compound, symmetry, case, functional, total spin moment ms of the cell [μB], maximum local spin moment [μB]
LiNaNbO6Ta, #146, "neutral vacant Li site (Va_Li), 40-atom cell", PBEsol, 1, 0.076
lithium tantalum oxide (Li7TaO6), #146, "Ni-on-Li substitution (Ni_Li) (site 3 of 3), 7.14% Ni", LDA, 1, 0.893